First-principles data

Compound  Symmetry  Theory  Theoretical bandgap energy [eV]  experiment
defect chalcopyrite ZnGa2Se4  I-4  hybrid DFT (HSE06)  2.49  band gap = 2.2 eV (defect chalcopyrite, 298 K, approximate)
palladium iodate (Pd(IO₃)₂)  Pbca, #61  r2SCAN0  4.09  -